DFT results

With rev-vdW-DF2, we obtain for atomically adsorbed hydrogen on F-covered NbSi₂(101̄2) (Si-terminated, initial F coverage 13.7 per nm²) (1.53 nm² cell) (remark: the surface itself rearranges; may include a further rebuilding of the surface) a minimum adsorbate–surface H–Si distance of 1.57 Å and a minimum adsorbate–surface H–Nb distance of 1.94 Å.